Simulation summary

compound, system, functional, remark, "E_seg(Dy) vs. slab center, negative means segregation is favored [eV per Dy]"
unsupported 6-cation-layer (100) slab cleaved from ferroelectric o-ZrO2 (Pca21), "polar c direction, nothing adsorbed, each 51 Å² 1×2 cell with 1 O vacancy and 2 Dy in place of Zr, Dy in the top cation plane", one-shot HSE06 on r²SCAN+rVV10 orbitals and geometries, the same calculation in r2SCAN+rVV10 missed its lab check; the doped film is only metastable; the doped film is only metastable with the dopants in the middle; includes a rearrangement of a face with the dopants in the middle, -0.343